DFT results

Crystal & Space group & System & Theory & min. optical phonon freq. at Γ (imag. as negative) [cm^-1] \\
\hline
WVS₃Se & P3m1 & +0.5% (0001) biaxial strain & r2SCAN+D3(BJ) & 30.49 \\
Ga₄Al₂NSb₅ & P3m1 & - & SevenNet-0 (machine-learned potential) & -188.1 \\
Na₂LiTaS₄ & P4̄2m & uniaxial [100] strain of +2% & PET-OMat-S+D3(BJ) (machine-learned potential) & 32.15 \\
TaNbSiC₃ & P3m1 & lattice fixed to that of TaCrSiC₃ & DFT (PBEsol) & 49.13 \\